Calculated properties

compound; symmetry; system; functional; remark; result
La3Pt2Ge4; C2/m, monoclinic; -; PBEsol; -; "density of states within about 0.4 eV of the Fermi level 0.532 states/eV per atom; shear modulus (Hill average) 45.61 GPa; Young's modulus (Hill average) 117.6 GPa; Poisson's ratio (Hill average) 0.290"
MgInAl; P4/nmm, tetragonal; neutral In vacancy defect, 54-atom cell; PBEsol; doubtful; density of states within about 0.4 eV of the Fermi level 0.474 states/eV per atom
MnRh6In5; Cmmm, orthorhombic; -; BEEF-vdW; -; "density of states within about 0.4 eV of the Fermi level 0.389 states/eV per atom; spin polarisation near the Fermi level 0.94 %; largest spin moment on one atom 3.926 μB"
ZnSbN; Cm, monoclinic; In incorporated on the Zn sublattice (site 2 of 2), 1 in 10; LDA; doubtful: the average over energy may be far from the value at the Fermi level itself, and can even change the other way; density of states within about 0.4 eV of the Fermi level 0.169 states/eV per atom